interstitial O in a stack of monoclinic ZrO2(010) between TiN(001) electrodes with 5.5 extra O per nm², interface 2, 1.8 Å from the electrode's surface plane, 9.2×10¹³ /cm² / DFT (PBEsol) (remark: one site in one model; the defect moves or rebonds away from this site) / Bader electron transfer from the defect to the electrode -0.83 / Q_Bader(O) -1.05 e